Computed values

compound  space group  theory  remark  energy of formation [eV/atom]
Zn6HfO8  Fm-3m  optPBE-vdW  -  -1.83
Mg₇SrO₈  P3m1  r²SCAN+D3(BJ)  -  -2.83
MgBa₄Se₅  R3̄m  optB86b-vdW  doubtful: it includes the strain energy of another functional's geometry  -1.92
ZnCo  Pm3̄m  optPBE-vdW  -  0.04